When AgRuO3 (R-3c, #167) is calculated with r2SCAN shifted to the HSE06 gap, the n⊥c (λ = 589 nm) is 3.93 and the refractive index along the c axis at 589 nm is 3.87. When Sr2BiV3O11 (P-1, #2) is calculated with r2SCAN shifted to the HSE06 gap, the refractive index at 32° from [001] at a wavelength of 589 nm is 2.09, the refractive index at 589 nm for light polarized at 24° to a is 2.12 and the refractive index at 589 nm in a direction 25° from the b axis is 2.18. We ran r2SCAN+rVV10 shifted to the HSE06 gap on C7H5Cl3O (P21/c, #14) and found that its refractive index at 589 nm for light polarized along b is 1.65, its refractive index at 589 nm for light polarized at 22° to a is 1.87 and its refractive index at 52° from [001] at a wavelength of 589 nm is 1.96. We ran r2SCAN shifted to the HSE06 gap on BaEu2(PO4)2 (R-3m, #166) and found that its n⊥c (λ = 589 nm) is 1.83 and its refractive index along the c axis at 589 nm is 1.80. When CuC2N3 (Cmcm, #63) is calculated with r2SCAN+rVV10 shifted to the HSE06 gap, the index of refraction for a-polarized light (589 nm) is 1.75, the refractive index at 589 nm for light polarized along b is 1.86 and the refractive index along the c axis at 589 nm is 2.74. We ran r2SCAN+rVV10 shifted to the HSE06 gap on Rb3CePr2S6 (C2/m, #12) and found that its refractive index at 589 nm normal to the ab plane is 1.98, its refractive index at 589 nm for light polarized along b is 2.09 and its index of refraction for a-polarized light (589 nm) is 2.09. When Sr5VN5 (Pbcm, #57) is calculated with r2SCAN shifted to the HSE06 gap, the index of refraction for a-polarized light (589 nm) is 2.58, the refractive index at 589 nm for light polarized along b is 2.63 and the refractive index along the c axis at 589 nm is 2.58. When Sr6YFe(BO3)6 (R-3, #148) is calculated with r2SCAN+U shifted to the HSE06 gap, the n⊥c (λ = 589 nm) is 1.77 and the refractive index along the c axis at 589 nm is 1.78. When NaLiZnF4 (Cmcm, #63) is calculated with r2SCAN shifted to the HSE06 gap, the index of refraction for a-polarized light (589 nm) is 1.37, the refractive index at 589 nm for light polarized along b is 1.39 and the refractive index along the c axis at 589 nm is 1.39. We ran r2SCAN+U+rVV10 shifted to the HSE06 gap on Rb2CrSnCl6 (C2/m, #12) and found that its refractive index at 589 nm for light polarized at 4° to a is 1.93, its refractive index at 589 nm for light polarized along b is 1.96 and its index of refraction at 589 nm almost perpendicular to the ab-plane is 2.00. When AgGaGeS4 (P1, #1) is calculated with r2SCAN shifted to the HSE06 gap, the refractive index at 589 nm for light polarized at 40° to a is 2.44, the refractive index at 589 nm in a direction 50° from the b axis is 2.45 and the refractive index at 41° from [001] at a wavelength of 589 nm is 2.48. When TlAgCrCl6 (C2, #5) is calculated with r2SCAN+U+rVV10 shifted to the HSE06 gap, the refractive index along the c axis at 589 nm is 1.94, the refractive index at 589 nm normal to the bc plane is 2.36 and the refractive index at 589 nm for light polarized along b is 2.71. When NaTlCdF6 (P42nm, #102) is calculated with r2SCAN shifted to the HSE06 gap, the n⊥c (λ = 589 nm) is 1.53 and the refractive index along the c axis at 589 nm is 1.56. When C3H7O8Yb (P-1, #2) is calculated with r2SCAN+rVV10 shifted to the HSE06 gap, the principal refractive index at 589 nm approximately along b* is 1.48, the refractive index at 5° from [001] at a wavelength of 589 nm is 1.48 and the refractive index at 589 nm for light polarized at 5° to a is 1.66. When LiCuUS3 (Cmcm, #63) is calculated with r2SCAN shifted to the HSE06 gap, the index of refraction for a-polarized light (589 nm) is 2.84, the refractive index at 589 nm for light polarized along b is 2.39 and the refractive index along the c axis at 589 nm is 2.83. When C8H3F2NO (P212121, #19) is calculated with r2SCAN+rVV10 shifted to the HSE06 gap, the index of refraction for a-polarized light (589 nm) is 1.60, the refractive index at 589 nm for light polarized along b is 1.95 and the refractive index along the c axis at 589 nm is 1.98.